Calculated properties

Crystal & Space group & Functional & Remark & Result \\
\hline
Hf5ZnB8 & Pmma & r²SCAN+rVV10 & - & interfacial adhesion work W$_{adh}$ with Cu(111) at the r²SCAN+rVV10 level 3.44 J m-2; W$_{ad}$/W$_{coh}$ with Cu(111) (r²SCAN+rVV10) 0.92 \\
Cs$_3$ScNb$_2$O$_8$(0001) surface & P$\bar{3}$m1, no. 164 & r2SCAN & may be polar & surface energy γ 0.64 J m-2 \\
P$\bar{3}$m1 HfSe$_2$(0001) on top of C2/m AlNbO$_4$(20$\bar{1}$) & - & r²SCAN+rVV10 with HSE06 band edges & - & hole barrier from HfSe$_2$ into AlNbO$_4$ 1.06 eV; electron barrier from AlNbO$_4$ into HfSe$_2$ -3.05 eV \\
interface of Ge with In$_x$Al$_{1-x}$P (x = 0.3125) on Ge(110) & - & HSE06 with spin–orbit coupling & this method failed a lab check: barrier for electrons & electron barrier from Ge into In$_{0.3125}$Al$_{0.6875}$P 0.0309 eV \\
P4$_1$2$_1$2 Ti$_5$Si$_4$(101)/F$\bar{4}$3m BAs(110) interface, coincidence cell 2 & - & r²SCAN+rVV10 & this method failed a lab check: work of separation & work of separation 2.31 J m-2 \\
Fd$\bar{3}$m Si(110)/Pbam Bi$_2$Al$_4$O$_9$(010) interface & - & r²SCAN+rVV10 & - & work of separation 1.35 J m-2; shortest interatomic distance across the interface 1.65 Å; interfacial dipole shift 1.81 eV \\
amorphous ZrO$_2$ covered by La$_3$Ir & - & r2SCAN & a learned potential made the glass; this method failed a lab check: effective work function on HfO₂ & effective gate work function φ$_m$,eff 3.58 eV \\
Fm$\bar{3}$m NaI(100)/Fm$\bar{3}$m PbTe(100) interface, coincidence cell 2 & - & r²SCAN+rVV10 & - & work of separation 0.238 J m-2; shortest interatomic distance across the interface 3.43 Å; interfacial dipole shift 0.0175 eV \\
Fm$\bar{3}$m CaF$_2$(110) on top of P$\bar{4}$m2 AlGaAs$_2$(100) [zincblende (110)] & - & r²SCAN+rVV10 with HSE06 band edges & - & hole barrier from CaF$_2$ into AlGaAs$_2$ -5.95 eV; electron barrier from AlGaAs$_2$ into CaF$_2$ 1.79 eV \\
interface of In$_x$Ga$_{1-x}$N (x = 0.125) with Al$_x$Ga$_{1-x}$N (x = 0.1875) on GaN(0001) & - & HSE06 with spin–orbit coupling & this method failed a lab check: barrier for holes & hole barrier from In$_{0.125}$Ga$_{0.875}$N into Al$_{0.1875}$Ga$_{0.8125}$N 0.275 eV \\
I4/mcm TiSb$_2$(101) contact to P4$_2$/nmc ZrO$_2$(001) & - & r²SCAN+rVV10 with HSE06 band edges & this method failed a lab check: a barrier's change between two metals on one substrate & Schottky barrier height for electrons 1.02 eV; Schottky barrier height for holes 4.67 eV \\
Fm$\bar{3}$m Pt(110)/C2/m Ga$_2$O$_3$(100) interface & - & r²SCAN+rVV10 & this method failed a lab check: work of separation & work of separation 1.09 J m-2 \\